formula  symmetry  case  method  remark  result
molybdenum titanium nitride MoTiN2  P-6m2  -  PET-MAD-S 1.6 (machine-learned potential)  -  ΔEf -1.15 eV per atom
VWP2Cl2  P-6m2  -  PBEsol  doubtful: the k-mesh, or the interpolation on it, may be too coarse  DOS near EF (about ±0.2 eV) 0.687 states/eV per atom
NiAs-type CuSn  -  -  PBEsol  -  lowest q = 0 optical phonon frequency ν_opt (minus sign if imaginary) 115.6 1/cm
Ti3Zn  Pmm2  -  PBE  -  calculated band gap 0.00 eV
MnMoN2  P-6m2  at 3 GPa  HSE06  -  magnetic moment per atom 0.00 μ_B/atom
tantalum niobium molybdenum phosphide TaNbMo2P4  Amm2  -  AM05  -  DOS near EF (about ±0.2 eV) 0.464 states/eV per atom
gallium aluminum phosphide Ga7AlP8  P3m1  -  PBEsol  -  ΔEf -0.42 eV per atom
Ru4GeSi3  R3  +4.5% uniaxial strain along [0001]  MACE-MPA-0 (machine-learned potential)  -  volume 14.0 Å³/atom
CdAuP3  C2/m  -3% biaxial strain in the (010) plane  PBEsol  -  total DOS at the Fermi energy 0.231 states/eV per atom; total energy per atom referenced to zero strain 12.85 meV per atom; average in-plane normal stress (+ tensile, − compressive) -3.488 GPa
cobalt nickel silicide CoNi3Si4  Pm  -  PBEsol  -  lattice parameter a 5.158 Å; cell length b 3.222 Å; lattice parameter c 5.638 Å; D_calc 6.155 g/cm^3; average nearest-neighbour interatomic distance 2.257 Å; ∠(a, c) of the conventional cell 90.15 °
Hg5Se4Te  I-4m2  -2% uniaxial strain along [001]  PBEsol  -  volume 29.8 Å³/atom
Sn2S3Se  Cm  at 6 GPa  r²SCAN+rVV10  -  volume 21.1 Å³/atom
Pb2CGe  P3m1  -  revTPSS  -  DOS near EF (about ±0.2 eV) 0.393 states/eV per atom
indium gallium aluminum arsenide InGaAlAs3  Pmn2_1  -  PET-OMAD-S (machine-learned potential)  -  energy measured from that of the Cm ordering with an unlike-pair fraction of 71% -1.357 meV per atom
In2SbI  P6_3mc  -1% biaxial strain in the (0001) plane  PBE+D3(BJ)  -  lowest q = 0 optical phonon frequency ν_opt (minus sign if imaginary) 14.38 1/cm
silver copper oxide AgCu3O2  R-3m  -  PBEsol  doubtful  ΔEf -0.30 eV per atom